{"compound": "one N atom replacing one O atom in a-InGaZnO4 at a reduced density of 5.24 g/cm³", "system": "O site, d(Ga–O) = 1.81, 1.86 Å and d(Zn–O) = 2.00 Å in the defect-free cell", "method": "DD-PBE0", "remark": "a learned potential made the glass; not checked against measurements, and a related check on crystals missed; a single hole may be bound too weakly; one site in one model; includes a lasting rearrangement of the glass", "effective U parameter (correlation energy) [eV]": 1.54}
{"compound": "Si vacancy (V_Si) near the interface of SiO2 with the polar basal faces of 4H-SiC", "system": "in 4H-SiC at a depth of 1.3 Å from its C-face (000-1) interface with SiO2 (no. 2), 4 C in the site's first shell", "method": "DFT-r2SCAN", "remark": "one site in one model; the defect moves or rebonds away from this site; the same calculation in HSE06 missed its lab check", "Hubbard U of the defect level, U_eff, with q = +1 as the middle charge state [eV]": 1.46, "Hubbard U of the defect level, U_eff, with q = 0 as the middle charge state [eV]": -0.28, "Hubbard U of the defect level, U_eff, with q = -1 as the middle charge state [eV]": 1.17, "Hubbard U of the defect level, U_eff, with q = -2 as the middle charge state [eV]": 1.43}
{"compound": "O-vacancy defect near the SiO2/Si(001) interface, structure 3", "system": "layer: amorphous SiO2, distance from interface 1: 2.7 Å, bonded atoms: 2 Si", "method": "TASK", "remark": "one site in one model; not converged with the cell's size; the same calculation in HSE06 missed its lab check", "Hubbard U of the defect level, U_eff, with q = +1 as the middle charge state [eV]": -3.60}